Simulation summary

Compound & Space group & Functional & Remark & Result & measured \\
\hline
NdMnZnGe2 & I-4m2, #119 & r²SCAN & - & heat of formation -0.56 eV/atom & - \\
GdNi & Pm-3m, #221 & r²SCAN & the magnetic order is undecided & maximum atomic magnetic moment μ_max 7.09 μB; magnetisation μ_0M 0.00 T; absolute spin polarisation at the Fermi level 0.0 %; min(E_non-FM) − E_FM -3 meV per magnetic atom & GdNi (Cmcm): saturation moment per atom = 3.7 μB (bulk magnetization) \\
CoCrO(PO4) & C2/c, #15 & r2SCANh & - & calculated band-gap energy 3.36 eV & - \\
Mn2CuGe & P4/mmm, #123 & r²SCAN & - & maximum atomic magnetic moment μ_max 3.75 μB; magnetisation μ_0M 0.00 T; absolute spin polarisation at the Fermi level 0.0 %; min(E_non-FM) − E_FM -52.8 meV per magnetic atom & - \\
YRhBi & Pnma & r²SCAN & - & volumetric mass density 9.89 g/cm^3; cohesive energy E_c 4.76 eV/atom; density of states at the Fermi level 0.48 per eV per atom & - \\
(S4)(BBr4)2 & C2/m, #12 & r2SCAN+D4 & - & heat of formation -0.29 eV/atom & - \\
CoFeF6 & Imma, #74 & r2SCAN+U & - & maximum atomic magnetic moment μ_max 4.08 μB; magnetisation μ_0M 0.09 T; min(E_non-FM) − E_FM -98 meV per magnetic atom & - \\
C2HO2NS2 & P21/c & rev-vdW-DF2 & - & magnetic moment per atom 0.00 μB/atom & - \\
K3VO4 & I-42m & r²SCAN & - & volumetric mass density 2.60 g/cm^3; energy relative to competing phases 57 meV per atom; cohesive energy E_c 4.64 eV/atom & - \\
Lu2HgTe4 & P2/m, #10 & r2SCAN+rVV10 & - & calculated band-gap energy 0.16 eV & - \\
SrHg2ZnO4 & I222, #23 & HSEsol & - & calculated E_g^dir 2.87 eV; volumetric mass density 8.33 g/cm^3; energy relative to competing phases 129 meV per atom & - \\
KFeNiAs2 & I-4m2, #119 & PBEsol+Gutzwiller & - & quasiparticle mass renormalisation m*/m_DFT within the Gutzwiller approximation (GA) 1.28; electronic specific heat coefficient per formula unit (Gutzwiller approximation) 17.5 mJ/(mol K²); single-axis root-mean-square local moment of the most magnetic atom in the Gutzwiller approximation 1.95 μB & - \\